Relaxed structures from a DFT study of a free-standing (-111) film of 3 cation layers cut from monoclinic (P21/c) ZrO2; with 4 × (O replaced by 2 F) on each face per 44 Å² cell

They can include metastable forms, forms that only their symmetry keeps from distorting, and reference structures, such as a clean host or a free molecule. Many lattices were held, and may come from another functional. Learned potentials proposed many of the starting structures, and made any amorphous part.

A film (16 F, 16 O and 12 Zr atoms), relaxed in r2SCAN+rVV10:
44
Lattice="6.7597 0 0 3.2553 6.5656 0 0 0 25.4" pbc="T T F"
F 3.762 4.415 6.987
F 1.605 1.938 7.805
F 4.069 1.122 8.109
F 5.702 5.774 8.196
F 8.402 4.612 8.433
O 5.542 3.377 8.841
Zr 3.791 4.638 8.845
O 0.158 0.104 9.063
Zr 2.119 0.944 9.344
Zr 5.504 1.478 9.495
F 3.308 2.704 9.788
Zr 6.964 4.384 9.845
O 7.428 2.347 10.248
F 7.348 6.516 10.179
O 5.156 5.366 10.475
F 9.103 4.756 10.751
O 5.231 1.859 11.464
O 2.344 1.124 11.81
O 6.965 4.26 11.994
Zr 7.171 2.031 12.382
Zr 5.384 5.666 12.496
O 0.192 0.002 12.591
O 4.059 4.102 12.809
Zr 8.882 5.004 12.905
Zr 3.839 2.073 13.018
O 7.301 6.41 13.406
O 1.907 2.98 13.59
O 5.78 2.246 13.936
F 5.164 5.913 14.649
O 9.111 5.304 14.926
O 3.583 1.758 15.153
F 6.919 4.154 15.223
F 0.944 1.4 15.612
Zr 7.302 6.286 15.555
Zr 5.507 2.627 15.906
Zr 2.133 3.16 16.058
O 4.093 4 16.338
O 5.468 0.727 16.559
Zr 3.716 6.033 16.555
F 5.864 6.057 16.967
F 8.565 4.896 17.205
F 6.943 2.98 17.292
F 2.647 2.165 17.596
F 3.745 6.255 18.413
